GaAs(110) (clean surface), Ti atom (bonded to 4 Cl, and to As of the surface) of intact adsorbed TiCl4, surface concentration Γ = 0.74 nm⁻² by r²SCAN ΔSCF on r²SCAN+rVV10 geometries (remark: not checked against measurements; less sure, as electrons probably drifted into a level that the hole pulls down; less sure for a transition metal in a compound) → ΔBE(Ti 2p3/2) vs. gas-phase TiCl<sub>4</sub> (reference Ti bonded to 4 Cl) -3.76 eV, Ti 2p3/2 BE shift due to final-state effects, referenced to Ti with 4 bonded Cl neighbors in TiCl<sub>4</sub> vapor -2.98 eV
bare TiN(100), surface Ti atom (bonded to 5 N and H; 0.1 Å below the adsorbate-free surface's top heavy atom) beside the adsorbed product of the step SiH2(NEt2)2 → SiH2(NEt2)* + NEt2*, coverage 0.86 per nm² by PBEsol ΔSCF on r²SCAN+rVV10 geometries (remark: its lab check passed, but had no case like this; the program warned about the relaxation's electronic state; the product may have lower forms) → XPS chemical shift of Ti 2p3/2 from the substrate component -0.12 eV
(001) facet of monoclinic-phase HfO<sub>2</sub>, fluorinated to 7.6 bridging F per nm², Ti atom (bonded to 4 Cl, and to O of the surface) of intact adsorbed TiCl4, surface concentration Γ = 0.95 nm⁻² by r²SCAN ΔSCF on r²SCAN+rVV10 geometries (remark: not checked against measurements; one of several forms of this termination; the surface is metastable, as it has a lower form; less sure, as electrons probably drifted into a level that the hole pulls down; less sure for a transition metal in a compound) → ΔBE(Ti 2p3/2) vs. gas-phase TiCl<sub>4</sub> (reference Ti bonded to 4 Cl) -0.97 eV, Ti 2p3/2 BE shift due to final-state effects, referenced to Ti with 4 bonded Cl neighbors in TiCl<sub>4</sub> vapor -1.30 eV
non-crystalline Al<sub>2</sub>O<sub>3</sub> carrying 7.2 OH per nm² of surface, Ti atom (in Cl3Ti; bonded to 3 Cl, and to O of the surface) of the adsorbed product of the step O-H* + TiCl4 → O-TiCl3* + HCl, surface concentration Γ = 0.90 nm⁻² by HSE06 ΔSCF on r²SCAN+rVV10 geometries (remark: not checked against measurements; one small patch, and a learned potential made the glass; the surface is metastable, as it has a lower form; the product may have lower forms; less sure, as electrons probably drifted into a level that the hole pulls down; less sure for a transition metal in a compound) → ΔBE(Ti 2p3/2) vs. gas-phase TiCl<sub>4</sub> (reference Ti bonded to 4 Cl) -1.98 eV